crystal & space group & system & method & density of states within about 0.4 eV of the Fermi level [states/eV per atom] \\
\hline
SnNi₂Hf₂ & P4₂/mnm & (100)-oriented surface, t_film = 3.5 Å & hybrid DFT (HSE06) & 0.750 \\